Calculated properties

LaF3(0001) surface, ligand transfer F* + AlCl(CH3)2 → CH3* + AlFCl(CH3), which hands CH3 to a top La atom (originally bonded to 9 F; already with 2 CH3 in place of as many F), 1.33 nm² cell / r²SCAN+rVV10 / interatomic C-La distance in the activated complex (bond made by the reaction) 2.83 Å / interatomic Al-F distance in the activated complex (bond made by the reaction) 1.78 Å / interatomic Al-C distance in the activated complex (bond cleaved by the reaction) 2.59 Å / lower bound on the barrier's imaginary frequency along the reaction coordinate at the transition state 327 1/cm